DFT results

revPBE+D3(BJ) gives MgGeO3 [P4mm] (remark: doubtful) a hole mass (harmonic mean over directions) of 1.182 m_e.

SevenNet-l3i5 (machine-learned potential) gives CoMnV2O7 [C2] a bulk modulus of 99 GPa.